At the r2SCAN level, an interstitial boron atom (B$_{\mathrm{i}}$) in Ru (P6$_{3}$/mmc) (supercell with 96 lattice sites) shows a highest principal value of the elastic dipole tensor of 19.6 eV.